DFT results

With r2SCAN meta-GGA, we obtain for Sc2FeRh5B2 (P4/mbm) a mean ε2 over 800–2500 nm (interband only, no Drude term) of 31. Calculations on Sr3Pd4Sb4 (Immm) with r2SCAN+rVV10 yield a mean Bader basin volume V_Bader of Sr of 19.7 Å³, a mean Bader basin volume V_Bader of Pd of 24.6 Å³ and a mean Bader basin volume V_Bader of Sb of 29.9 Å³. Calculations on NiPdGaF6 (C2/c) with r2SCAN+U yield an electron DOS mass m_de of 14 m_e, an effective density of states at the conduction band edge at 300 K of 1.3e+21 cm^-3, a gap to the next-higher conduction band in the same spin channel of 0.00 eV, a hole density-of-states effective mass of 26 m_e, a valence band effective density of states N_v at 300 K of 3.3e+21 cm^-3 and a ΔE to next VB (same spin) of 0.00 eV. With r2SCAN shifted to the HSE06 gap, we obtain for AgTeO4 (Pca21) a computed offset of the absorption onset above the band gap of 0.26 eV, a lowest photon energy with direct absorption coefficient α_dir ≥ 10 μm⁻¹ of 1.95 eV, an α at 589 nm (direct transitions only) of 35 per μm and an ideal solar cell efficiency for a 0.5 μm thick absorber with direct absorption only of 20.6 %. Calculations on C14H12ClNO (Pc) with r2SCAN+rVV10 yield a ∂E_g/∂p of -66.9 meV/GPa, a computed dE_g/d ln V of 0.80 eV, a computed a_V (lowest direct gap) of 0.53 eV and a K of 11.9 GPa. Calculations on YScO2 (R-3m) with r2SCAN meta-GGA yield an Im ε_inter at ħω = 0.5 eV of 27, an Im ε_inter at ħω = 0.75 eV of 15, an Im ε_inter at ħω = 1 eV of 12, an Im ε_inter at ħω = 1.25 eV of 11, an Im ε_inter at ħω = 1.5 eV of 13 and an Im ε_inter at ħω = 2 eV of 6.0. With r2SCAN meta-GGA, we obtain for aluminum thallium sulfate (P-3m1) an electron DOS mass m_de of 0.78 m_e, an effective density of states at the conduction band edge at 300 K of 1.7e+19 cm^-3, an energy distance from the lowest conduction band to the next of 1.46 eV, a hole effective mass of 3.1 m_e, a hole density-of-states effective mass of 9.9 m_e and a valence band effective density of states N_v at 300 K of 7.9e+20 cm^-3. Calculations on C18H18N8NiO2 (P-1) with r2SCAN+rVV10 yield a total magnetic moment per atom of 0.04 μB/atom. With r2SCAN meta-GGA, we obtain for GdPdAuSi2 (I-4m2) a computed band-gap energy of 0.00 eV. With r2SCAN meta-GGA, we obtain for TiPd4In3 (P4/mmm) an E_form of -0.58 eV per atom. With r2SCAN meta-GGA, we obtain for ScRh3C (Pm-3m) an Im ε_inter at ħω = 0.5 eV of 20, an Im ε_inter at ħω = 0.75 eV of 33, an Im ε_inter at ħω = 1 eV of 38, an Im ε_inter at ħω = 1.25 eV of 29, an Im ε_inter at ħω = 1.5 eV of 18 and an Im ε_inter at ħω = 2 eV of 28. Calculations on LaCmS3 (Pnma) with r2SCAN shifted to the HSE06 gap yield a long-wavelength refractive index of 2.67, an electronic contribution to the dielectric constant of 7.11, a 589 nm refractive index of 2.91, a birefringence in the long-wavelength limit of 0.041, a birefringence (λ = 589 nm) of 0.048 and a lowest photon energy with direct absorption coefficient α_dir ≥ 1 μm⁻¹ of 2.36 eV. Calculations on C14H10BrNS (P-1) with r2SCAN+rVV10 yield a number of electrons in occupied 2p states per C atom of 2.8, a band center ε_2p − E_VBM of occupied C states of -4.59 eV, a number of electrons in occupied 1s states per H atom of 0.7, a band center ε_1s − E_VBM of occupied H states of -5.49 eV, a number of electrons in occupied 2p states per N atom of 3.6 and a band center ε_2p − E_VBM of occupied N states of -3.48 eV. With r2SCAN meta-GGA, we obtain for VFeP (P21/m) an average Bader charge of V of 1.18 e, an average Bader charge of Fe of 0.03 e and an average Bader charge of P of -1.21 e. Calculations on Zn2FeWO6 (P21/c) with r2SCAN+U shifted to the HSE06 gap yield a long-wavelength refractive index of 2.36, an electronic contribution to the dielectric constant of 5.55, a 589 nm refractive index of 2.55, a birefringence in the long-wavelength limit of 0.116, a birefringence (λ = 589 nm) of 0.129 and a lowest photon energy with direct absorption coefficient α_dir ≥ 1 μm⁻¹ of 2.28 eV. Calculations on V(SeO3)2 (P21/c) with r2SCAN+U yield a shear modulus of 22.0 GPa, a Young's modulus (Y) of 53.7 GPa, a Poisson's ratio σ of 0.22, a density of 3.75 g/cc, a K of 27.4 GPa and an A^U of 5.0. Calculations on Ti3Ta2Nb7 (Immm) with r2SCAN meta-GGA yield a V/N of 17.8 A^3/atom. With r2SCAN+rVV10, we obtain for Y4RhTeSe2 (P2/m) a shear modulus of 35.8 GPa, a Young's modulus (Y) of 91.7 GPa, a Poisson's ratio σ of 0.28, a density of 6.10 g/cc, a K of 70.2 GPa and an A^U of 0.96. With r2SCAN meta-GGA, we obtain for Hf6Ru5Rh (Immm) an electric field gradient (EFG) V_zz at rhodium nuclei of -1.54 ×10²¹ V/m² and a rhodium electric field gradient (EFG) asymmetry parameter of 0.13. With r2SCAN+rVV10, we obtain for K2Ba3I8 (C2/m) a distance to the convex hull of 97 meV per atom, a cohesive energy E_c of 3.42 eV per atom, a density of 3.58 g/cc and a formation energy per atom including spin-orbit coupling of -1.858 eV per atom. Calculations on CrRh3Pt2 (Cmmm) with r2SCAN meta-GGA yield a N(E_F) of 1.19 per eV per atom. Calculations on Cs2LiCrS4 (Fddd) with r2SCAN+rVV10 yield a magnitude of the Li quadrupole coupling constant of 0.043 MHz, a frequency of the uppermost Li NQR line of 0.022 MHz, an electric field gradient (EFG) V_zz at chromium nuclei of -4.01 ×10²¹ V/m², a chromium electric field gradient (EFG) asymmetry parameter of 0.68, a magnitude of the Cr quadrupole coupling constant of 14.5 MHz and a frequency of the uppermost Cr NQR line of 7.82 MHz. With r2SCAN+rVV10, we obtain for TlAg2GaSe4 (I-4) a Ga–Se nearest-neighbor distance of 2.41 Å, an Ag–Se nearest-neighbor distance of 2.62 Å and a Tl–Se nearest-neighbor distance of 2.68 Å. Calculations on InGaAlSb3 (Imm2) with r2SCAN+rVV10 shifted to the HSE06 gap yield a computed offset of the absorption onset above the band gap of 0.12 eV, a lowest photon energy with direct absorption coefficient α_dir ≥ 10 μm⁻¹ of 1.96 eV, an α at 589 nm (direct transitions only) of 20 per μm and an ideal solar cell efficiency for a 0.5 μm thick absorber with direct absorption only of 27.2 %.